Simulation summary

amorphous ternary oxide containing indium and gallium in a mole ratio of 3 to 1, In atom (bonded to 5 O at 2.05 to 2.24 Å), defect-free, melt-quenched sample 7 by r2SCAN with semicore states (remark: such values missed their lab check, which had only other elements; a learned potential made the glass) -> ¹¹⁵In quadrupolar coupling constant C_Q -285 MHz